With DFT (r2SCAN), we obtain for rhombohedral Ga₂Ni₃Te₂ in #166 a magnetic moment of 0.0 μB per atom. Calculations on monoclinic VSn₂Cl₆ in #14 with r²SCAN+U+rVV10 yield a magnetic moment of 0.0 μB per atom. Calculations on monoclinic OsTlKF₆ in #5 with DFT (r2SCAN) yield a magnetic moment of 0.2 μB per atom. Calculations on monoclinic CrW₂V₂ in #12 with DFT (r2SCAN) yield a magnetic moment of 0.0 μB per atom. Calculations on rhombohedral PuScNa₂O₆ in #148 with r²SCAN+U yield a magnetic moment of 0.0 μB per atom. Calculations on cubic Bi₄Au₃Gd₃ in #220 with r²SCAN+rVV10 yield a magnetic moment of 0.0 μB per atom. Calculations on rhombohedral SrCoP₂O₈ in #148 with r²SCAN+U yield a magnetic moment of 0.0 μB per atom. With r²SCAN+rVV10, we obtain for triclinic NpCaLi₂Br₈ in #2 a magnetic moment of 0.2 μB per atom.